Computed values

[r²SCAN] Co₈ZrSc₃ (space group R3m): magnetisation = 0.57 T, spin polarisation at Fermi level = -44 %
[r2SCAN+rVV10] Ca6SiBi2 (space group P-62m): magnetisation = 0.084 T, spin polarisation at Fermi level = 100 %
[r²SCAN] AlMoMn₂ (space group Fm-3m): magnetisation = 1.07 T, spin polarisation at Fermi level = -15 %
[r2SCAN+rVV10] Mn₃Tl₂Te₆ (space group C2/m): magnetisation = 0.40 T, spin polarisation at Fermi level = 83 %
[r2SCAN+U] VCr₂ZnO₆ (space group P1): magnetisation = 0.82 T
[r²SCAN] CrMoWNb (space group F-43m): magnetisation = 0.014 T, spin polarisation at Fermi level = 2 %
[r²SCAN] RhCo₂Fe₈ (space group C2/m): magnetisation = 2.38 T, spin polarisation at Fermi level = -29 %
[r2SCAN+rVV10] PuI2Cl6 (space group C2/c): magnetisation = 0.15 T
[r²SCAN] Zn₈Fe (space group Immm): magnetisation = 0.23 T, spin polarisation at Fermi level = -31 %
[r²SCAN] Hg₃Rb₆F₁₄ (space group P3): magnetisation = 0.046 T
[r²SCAN] Co₂HfSc (space group Fm-3m): magnetisation = 0.21 T, spin polarisation at Fermi level = 62 %
[r²SCAN] LaAg6F12 (space group R-3): magnetisation = 0.12 T
[r²SCAN] AgPdNi (space group P4/nmm): magnetisation = 0.27 T, spin polarisation at Fermi level = -44 %
[r²SCAN] PuNa₂S₃ (space group C2/m): magnetisation = 0.34 T
[r²SCAN] RhNi₄Co₃ (space group C2/m): magnetisation = 1.24 T, spin polarisation at Fermi level = -69 %
[r²SCAN] Rb₂PaI₆O₁₈ (space group R-3): magnetisation = 0.024 T